Calculated properties

- the aqueous equilibrium [Fe(H2O)6]³⁺ + C4H4NO2⁻ ⇌ [Fe(C4H5NO2)(OH)(H2O)4]²⁺ + H2O, ligand, in any protonation state: succinimidate: r2SCAN-D4/SMD//B3LYP-D4 with 12 explicit outer waters (remark: the same calculation in ωB97M-V/SMD missed its lab check; the method's mean absolute error on like measurements is 1.9 log units; a structure keeps a stray imaginary mode) log10 of the association constant at 25 °C 7.0